DFT results

When the reaction O-H* + SiH2(NHtBu)2 → O-SiH2(NHtBu)* + tBuNH2 (first ligand exchange) on amorphous SiO2 with 4.1 OH/nm² (1.45 nm² surface cell) is calculated with HSE06-D3(BJ)//r2SCAN+rVV10 (remark: r2SCAN+rVV10 missed its lab check on barriers; one patch of a glass that a learned potential made), the surface reaction barrier from the adsorbed reactant, E_act is 0.44 eV, the ΔE‡ measured from the infinitely separated reactants is -0.93 eV, the barrier for the back reaction of the adsorbed products is 0.59 eV and the overall energy barrier including desorption (largest rise from any state to a later one) is 0.59 eV.
We ran ωB97M-V//r2SCAN+rVV10 with a CCSD(T) cluster correction on the etch step (*Si)SiF3 + HF(g) + NH3(g) → *SiH + NH3(g) + SiF4(g) (HF breaking the last Si-Si back bond, with NH3 as the proton's relay; once the site has reacted with 2 HF) on Si(100)(2×1)-H, one H atop each dimer atom (1.18 nm² surface cell) (remark: r2SCAN+rVV10 missed its lab check on barriers; a higher saddle may lie on the way) and found that its energy barrier referenced to an intermediate is 0.58 eV, its relative energy of the transition state, with the separated reactants as zero is -0.18 eV, its ETS − E_products(ads) is 1.87 eV and its overall barrier including desorption (largest rise from any state to a later one) is 0.67 eV.
When the reaction SiHCl3(g) → SiCl3* + H* (dissociative adsorption) at neighbouring atoms of two dimers in one row (bare Ge and bare Ge) on clean Si(001)-(2×1) (2.36 nm² surface cell) is calculated with RPBE//r2SCAN+rVV10 (remark: r2SCAN+rVV10 missed its lab check on barriers; a state with two lone dangling bonds may have a lower, spin-polarized form), the surface reaction barrier from the adsorbed reactant, E_act is 0.43 eV, the ΔE‡ measured from the infinitely separated reactants is 0.77 eV, the barrier for the reverse reaction is 1.32 eV and the overall energy barrier (largest rise from any state to a later one) is 0.77 eV.
When the reaction TiCl4 → TiCl3* + Cl* (dissociative adsorption) on Ru(0001), with a quarter layer of O in hcp hollows (2×2) (1.01 nm² cell) is calculated with rev-vdW-DF2//r2SCAN+rVV10 (remark: r2SCAN+rVV10 missed its lab check on barriers; the saddle may be that of another motion), the surface reaction barrier from the adsorbed reactant, E_act is 0.30 eV, the ΔE‡ measured from the infinitely separated reactants is -2.06 eV and the barrier for the reverse reaction is 0.10 eV.